Computed values

With SevenNet-0 (machine-learned potential), we obtain for TiNbMo2 intermetallic in No. 44 ((001) in-plane biaxial strain of -0.75%) an energy relative to the unstrained structure of 1.044 meV per atom and an average in-plane stress (tensile positive) of -1.345 GPa.
With PET-OMat-S (machine-learned potential), we obtain for 2H-AlCuO2 ((0001) in-plane biaxial strain of -2.4%) an energy relative to the unstrained structure of 13.13 meV per atom and an average in-plane stress (tensile positive) of -9.134 GPa.